Simulation summary

| compound | space group | functional | result |
|---|---|---|---|
| TbS2 | P4/nmm | r2SCAN | bare Drude plasma energy 5.41 eV; lowest of the three principal unscreened plasma energies 0.20 eV; lowest plasmon frequency 2.52 eV; width of the transparent region above the plasmon frequency 0.00 eV; quasi-static Q_LSPR (−ε1/ε2) at 633 nm 0.18; solar absorptance of an opaque sample 46 % |
| tetragonal Ta8Mo | I4/mmm, tetragonal | r2SCAN | bare Drude plasma energy 6.74 eV; lowest of the three principal unscreened plasma energies 6.03 eV; lowest plasmon frequency 22.77 eV; quasi-static Q_LSPR (−ε1/ε2) at 633 nm 0.16; solar absorptance of an opaque sample 34 %; T_vis of a 10 nm film 34 % |
| hexagonal LaMg2 | P63/mmc, hexagonal | r2SCAN | bare Drude plasma energy 2.47 eV; lowest of the three principal unscreened plasma energies 2.25 eV; lowest plasmon frequency 10.63 eV; quasi-static Q_LSPR (−ε1/ε2) at 633 nm 0.74; solar absorptance of an opaque sample 32 %; T_vis of a 10 nm film 31 % |
| B2 MnNi | - | r2SCAN | bare Drude plasma energy 6.28 eV; lowest plasmon frequency 7.68 eV; quasi-static Q_LSPR (−ε1/ε2) at 633 nm 0.16; solar absorptance of an opaque sample 43 %; T_vis of a 10 nm film 35 %; mean imaginary part of the interband dielectric function from 800 to 2500 nm 9.1 |
| orthorhombic Mg2RuIrP2 | Ibam, orthorhombic | r2SCAN | bare Drude plasma energy 3.11 eV; lowest of the three principal unscreened plasma energies 2.56 eV; lowest plasmon frequency 20.77 eV; solar absorptance of an opaque sample 55 %; T_vis of a 10 nm film 42 %; width of the hyperbolic frequency range 0.00 eV |
| trigonal Sc3P2Te | P-3m1, trigonal | r2SCAN | bare Drude plasma energy 3.27 eV; lowest of the three principal unscreened plasma energies 1.46 eV; lowest plasmon frequency 17.40 eV; interband absorption onset energy 0.55 eV; solar absorptance of an opaque sample 60 %; T_vis of a 10 nm film 44 % |
| tetragonal IrPd4Pt4 | I4/mmm, tetragonal | r2SCAN | bare Drude plasma energy 6.03 eV; lowest of the three principal unscreened plasma energies 5.90 eV; quasi-static Q_LSPR (−ε1/ε2) at 633 nm 1.0; solar absorptance of an opaque sample 21 %; T_vis of a 10 nm film 17 %; width of the hyperbolic frequency range 0.00 eV |
| La4Sb2AsTe | P2/m | r2SCAN+rVV10 | bare Drude plasma energy 3.11 eV; lowest of the three principal unscreened plasma energies 3.05 eV; lowest plasmon frequency 0.90 eV; width of the transparent region above the plasmon frequency 0.26 eV; solar absorptance of an opaque sample 65 %; T_vis of a 10 nm film 43 % |
| tetragonal Hf2OsH2 | I4/mmm, tetragonal | r2SCAN | bare Drude plasma energy 2.72 eV; lowest plasmon frequency 16.83 eV; solar absorptance of an opaque sample 55 %; T_vis of a 10 nm film 28 %; width of the hyperbolic frequency range 0.00 eV; mean imaginary part of the interband dielectric function from 800 to 2500 nm 19 |
| IrAuZn2 | I4/mmm | r2SCAN | bare Drude plasma energy 6.76 eV; lowest of the three principal unscreened plasma energies 6.00 eV; lowest plasmon frequency 16.16 eV; quasi-static Q_LSPR (−ε1/ε2) at 633 nm 0.33; solar absorptance of an opaque sample 37 %; T_vis of a 10 nm film 28 % |
| Sc6Rh7Ga16 | Fm-3m | r2SCAN | bare Drude plasma energy 1.80 eV; lowest plasmon frequency 16.32 eV; solar absorptance of an opaque sample 43 %; T_vis of a 10 nm film 28 %; mean imaginary part of the interband dielectric function from 800 to 2500 nm 47 |
| cubic V2FeGa | F-43m, cubic | r2SCAN | bare Drude plasma energy 1.51 eV; lowest plasmon frequency 16.64 eV; solar absorptance of an opaque sample 44 %; T_vis of a 10 nm film 18 %; mean imaginary part of the interband dielectric function from 800 to 2500 nm 32 |
| tetragonal Y2ScIn | P4/mmm, tetragonal | r2SCAN | bare Drude plasma energy 2.68 eV; lowest plasmon frequency 12.69 eV; quasi-static Q_LSPR (−ε1/ε2) at 633 nm 0.45; solar absorptance of an opaque sample 43 %; T_vis of a 10 nm film 38 %; width of the hyperbolic frequency range 0.00 eV |
| cubic TaMnFeIr | F-43m, cubic | r2SCAN | bare Drude plasma energy 3.03 eV; lowest plasmon frequency 16.01 eV; solar absorptance of an opaque sample 43 %; T_vis of a 10 nm film 15 %; mean imaginary part of the interband dielectric function from 800 to 2500 nm 36 |
| hexagonal Rh2Al5 | P63/mmc, hexagonal | r2SCAN | bare Drude plasma energy 2.54 eV; lowest of the three principal unscreened plasma energies 2.15 eV; lowest plasmon frequency 18.90 eV; solar absorptance of an opaque sample 46 %; T_vis of a 10 nm film 23 %; width of the hyperbolic frequency range 0.00 eV |
| Zr3Ni2RhAl3 | P-62m | r2SCAN | bare Drude plasma energy 3.35 eV; lowest of the three principal unscreened plasma energies 2.14 eV; lowest plasmon frequency 16.44 eV; solar absorptance of an opaque sample 44 %; T_vis of a 10 nm film 17 %; width of the hyperbolic frequency range 0.00 eV |
| SrAg3Ga9 | C2/m | r2SCAN | bare Drude plasma energy 5.74 eV; lowest of the three principal unscreened plasma energies 4.67 eV; lowest plasmon frequency 13.09 eV; quasi-static Q_LSPR (−ε1/ε2) at 633 nm 0.92; solar absorptance of an opaque sample 21 %; T_vis of a 10 nm film 14 % |
| orthorhombic Ti2InB2 | Cmmm, orthorhombic | r2SCAN | bare Drude plasma energy 3.64 eV; lowest of the three principal unscreened plasma energies 2.83 eV; lowest plasmon frequency 17.99 eV; solar absorptance of an opaque sample 48 %; T_vis of a 10 nm film 26 %; width of the hyperbolic frequency range 0.00 eV |
| Hf2C | Fd-3m | r2SCAN | bare Drude plasma energy 2.79 eV; lowest plasmon frequency 17.13 eV; quasi-static Q_LSPR (−ε1/ε2) at 633 nm 0.05; solar absorptance of an opaque sample 46 %; T_vis of a 10 nm film 31 %; mean imaginary part of the interband dielectric function from 800 to 2500 nm 36 |
| Sc5Mg2Pd2Au | P4/mbm | r2SCAN | bare Drude plasma energy 2.77 eV; lowest of the three principal unscreened plasma energies 2.37 eV; lowest plasmon frequency 11.90 eV; quasi-static Q_LSPR (−ε1/ε2) at 633 nm 0.36; solar absorptance of an opaque sample 40 %; T_vis of a 10 nm film 31 % |
| orthorhombic LaCr2C2 | Fddd, orthorhombic | r2SCAN | bare Drude plasma energy 2.06 eV; lowest of the three principal unscreened plasma energies 1.80 eV; lowest plasmon frequency 11.29 eV; solar absorptance of an opaque sample 50 %; T_vis of a 10 nm film 31 %; width of the hyperbolic frequency range 0.00 eV |
| tetragonal Y4CuGa3 | P4/mmm, tetragonal | r2SCAN | bare Drude plasma energy 3.41 eV; lowest of the three principal unscreened plasma energies 3.31 eV; lowest plasmon frequency 13.35 eV; quasi-static Q_LSPR (−ε1/ε2) at 633 nm 0.02; solar absorptance of an opaque sample 44 %; T_vis of a 10 nm film 21 % |
| cubic ScCoCuIn | F-43m, cubic | r2SCAN | bare Drude plasma energy 3.66 eV; lowest plasmon frequency 13.33 eV; quasi-static Q_LSPR (−ε1/ε2) at 633 nm 0.03; solar absorptance of an opaque sample 46 %; T_vis of a 10 nm film 35 %; mean imaginary part of the interband dielectric function from 800 to 2500 nm 36 |
| orthorhombic HfNb2In | Imm2, orthorhombic | r2SCAN | bare Drude plasma energy 3.70 eV; lowest of the three principal unscreened plasma energies 2.94 eV; lowest plasmon frequency 16.81 eV; quasi-static Q_LSPR (−ε1/ε2) at 633 nm 0.16; solar absorptance of an opaque sample 41 %; T_vis of a 10 nm film 24 % |
| orthorhombic Zr3SiO | Cmcm, orthorhombic | r2SCAN | bare Drude plasma energy 3.03 eV; lowest of the three principal unscreened plasma energies 1.94 eV; lowest plasmon frequency 16.96 eV; solar absorptance of an opaque sample 45 %; T_vis of a 10 nm film 25 %; width of the hyperbolic frequency range 0.00 eV |
| tetragonal Ni12SnSb3 | P4/mmm, tetragonal | r2SCAN | bare Drude plasma energy 3.37 eV; lowest of the three principal unscreened plasma energies 3.03 eV; lowest plasmon frequency 16.70 eV; quasi-static Q_LSPR (−ε1/ε2) at 633 nm 0.55; solar absorptance of an opaque sample 39 %; T_vis of a 10 nm film 28 % |
| rhombohedral La4S3 | R-3m, rhombohedral | r2SCAN+rVV10 | bare Drude plasma energy 2.50 eV; lowest of the three principal unscreened plasma energies 0.86 eV; lowest plasmon frequency 11.63 eV; quasi-static Q_LSPR (−ε1/ε2) at 633 nm 0.73; solar absorptance of an opaque sample 45 %; T_vis of a 10 nm film 67 % |
| La3Ni2Pd2Ge4 | Immm | r2SCAN | bare Drude plasma energy 3.29 eV; lowest of the three principal unscreened plasma energies 2.45 eV; lowest plasmon frequency 13.21 eV; solar absorptance of an opaque sample 48 %; T_vis of a 10 nm film 39 %; width of the hyperbolic frequency range 0.00 eV |
| orthorhombic TiRh2Cu | Pmmn, orthorhombic | r2SCAN | bare Drude plasma energy 4.23 eV; lowest of the three principal unscreened plasma energies 4.05 eV; lowest plasmon frequency 9.56 eV; solar absorptance of an opaque sample 39 %; T_vis of a 10 nm film 12 %; width of the hyperbolic frequency range 0.00 eV |
| Sr2AgTe3 | Cmcm | r2SCAN+rVV10 | bare Drude plasma energy 1.85 eV; lowest of the three principal unscreened plasma energies 1.31 eV; lowest plasmon frequency 13.12 eV; solar absorptance of an opaque sample 74 %; T_vis of a 10 nm film 91 %; width of the hyperbolic frequency range 0.00 eV |
| hexagonal CaMg3Cu2 | P6/mmm, hexagonal | r2SCAN | bare Drude plasma energy 5.26 eV; lowest of the three principal unscreened plasma energies 4.35 eV; lowest plasmon frequency 10.70 eV; quasi-static Q_LSPR (−ε1/ε2) at 633 nm 1.9; solar absorptance of an opaque sample 18 %; T_vis of a 10 nm film 40 % |
| Hf3TiSi4 | Pm | r2SCAN | bare Drude plasma energy 2.73 eV; lowest of the three principal unscreened plasma energies 2.67 eV; lowest plasmon frequency 18.93 eV; solar absorptance of an opaque sample 45 %; T_vis of a 10 nm film 27 %; width of the hyperbolic frequency range 0.00 eV |